Simulation summary

| Compound | Space group | System | Functional | Result |
|---|---|---|---|---|
| PbGe7 | P3m1 | - | PBEsol | cell parameter a 4.099 angstrom; c-axis length 13.66 angstrom |
| PtSiCSn | R3m | - | rev-vdW-DF2 | cell parameter a 3.296 angstrom; c-axis length 41.83 angstrom |
| GeSb2Se4 | R3m | - | rev-vdW-DF2 | cell parameter a 4.023 angstrom; c-axis length 39.03 angstrom; mass density 5.754 g/cc; mean nearest-neighbour (NN) spacing 2.792 angstrom; mean interlayer distance 13.01 angstrom |
| trigonal ordered CsMg<sub>0.5</sub>Cd<sub>0.5</sub>Br<sub>3</sub> | P-3m1 | - | r²SCAN | cell parameter a 7.707 angstrom; c-axis length 6.654 angstrom; mass density 4.279 g/cc; mean nearest-neighbour (NN) spacing 2.932 angstrom; min. internuclear distance 2.690 angstrom |
| ordered SnSe<sub>0.5</sub>S<sub>1.5</sub> | - | sheet | PBE | cell parameter a 7.484 angstrom; mean nearest-neighbour (NN) spacing 2.625 angstrom; thickness t measured between outermost atomic centres 3.285 angstrom; mean interatomic distance between tin and its 6 nearest neighbouring atoms 2.635 angstrom |
| Si2SnGe | P-4m2 | Bi substituting for Ge, 1 in 8 | r²SCAN | cell parameter a 4.128 angstrom; c-axis length 5.831 angstrom; average distance from the dopant site to its 4 nearest neighbors 2.722 angstrom; relative change in volume per atom 2.822 % |
| In5AlAs6 | P1 | P substituting for As (site 4 of 6), 1 in 12 | r²SCAN | cell parameter a 4.255 angstrom; b lattice parameter 7.371 angstrom; c-axis length 11.25 angstrom; average distance from the dopant site to its 4 nearest neighbors 2.545 angstrom; relative change in volume per atom -0.828 % |
| rutile-type RuO<sub>2</sub> | - | F incorporated on the O sublattice, 1 in 16 | r²SCAN | cell parameter a 4.494 angstrom; c-axis length 3.119 angstrom; average distance from the dopant site to its 3 nearest neighbors 2.087 angstrom; relative change in volume per atom 0.996 % |
| monoclinic Na<sub>2</sub>SiO<sub>3</sub> | Cm | - | r²SCAN | cell parameter a 6.056 angstrom; b lattice parameter 10.50 angstrom; c-axis length 4.793 angstrom |
| Fe3Co | P4/mmm | Mn substituting for Co, 25% Mn | PBEsol | cell parameter a 3.951 angstrom; c-axis length 2.794 angstrom; average distance from the dopant site to its 8 nearest neighbors 2.414 angstrom; relative change in volume per atom -0.631 % |
| orthorhombic ordered Sn<sub>0.5</sub>Ge<sub>0.5</sub>O<sub>2</sub> | Cmmm | - | LDA | cell parameter a 6.387 angstrom; b lattice parameter 6.493 angstrom; c-axis length 3.034 angstrom; mass density 6.740 g/cc; mean nearest-neighbour (NN) spacing 1.910 angstrom; mean interatomic distance between germanium and its 6 nearest neighbouring atoms 1.906 angstrom |
| ZnGa2O4 | I41/amd | Au substituting for Zn, 1 in 4 | PBEsol | cell parameter a 5.945 angstrom; c-axis length 8.480 angstrom; average distance from the dopant site to its 4 nearest neighbors 2.133 angstrom; relative change in volume per atom 2.929 % |